Computed values

Q: What does r²SCAN ΔSCF give for an O atom (of a hydroxyl; neighbours Zn at 2.06 Å (which has 5 O), Zn at 2.07 Å (4 O), Zn at 2.10 Å (3 O); H at 0.970 Å; 0.97 Å from the defect) at interstitial H (charge -1; as a hydroxyl; nearest metals Zn at 2.3 Å, Zn at 2.3 Å, Zn at 2.4 Å, Zn at 2.4 Å and Zn at 2.5 Å) in amorphous Ga-Zn oxide (Ga:Zn = 1:5) (remark: a learned potential made the glass; it may ionize in a larger cell; metals trap two of the electrons, and in HSE06 such forms are almost never as stable as charge +1; includes a lasting rearrangement of the glass; without the cell's charged background, about 0.2 eV higher per unit of positive charge)?
A: The O 1s XPS binding energy shift vs. the mean over O atoms in the defect-free film is 0.64 eV.